{"formula": "AgNiSe₂", "sg": "R-3m", "xc": "r2SCAN", "width of the hyperbolic region [eV]": 0.00, "average imaginary part of the interband relative permittivity (800–2500 nm)": 23}
{"formula": "Zr₆C₄As", "sg": "Cmcm", "xc": "r2SCAN", "E_f [eV/atom]": -1.1}